{"compound": "La₅Mg₄Sr", "space_group": "P4/mmm", "system": "neutral Mg antisite on the La site (Mg_La) (13-fold site), 40-atom host supercell, chemical potentials taken from the elemental phases", "method": "r2SCAN+SOC", "remark": "doubtful: it includes the strain energy of another functional's geometry", "defect formation enthalpy ΔHf [eV]": 0.1}
{"compound": "AgMg₅Rh", "space_group": "P4/mmm", "system": "Au atom occupying an Ag lattice site (Au_Ag), 1 of 4 replaced", "method": "LAK", "electronic DOS in a window of about ±0.4 eV centered on the Fermi energy [states/eV per atom]": 0.374}
{"compound": "NbRu₂V (110)", "space_group": "P4/mmm", "system": "6.2 Å thick film", "method": "DFT (LDA)", "remark": "doubtful: it includes the strain energy of another functional's geometry", "surface energy [J m-2]": 3.2}
{"compound": "dicalcium cuprate", "space_group": "Immm", "system": "Bi atom occupying a Ca lattice site (Bi_Ca), 1 of 10 replaced", "method": "DFT-PBEsol", "electronic DOS in a window of about ±0.4 eV centered on the Fermi energy [states/eV per atom]": 0.180}